[PBEsol on rescaled r2SCAN geometries (VASP)] GaSb (space group F-43m), substitutional Ca on the Ga sublattice at an anti-phase boundary on (110), q = -1, with respect to the same defect in the bulk (remark: not checked against measurements; at some site the defect moved away as it relaxed): site energy at 1.0 Å from the fault center with 1 Ga and 3 Sb neighbors = 0.187 eV, site energy ΔE for 4-fold Sb coordination, 3.3 Å from the central plane of the planar defect = -0.064 eV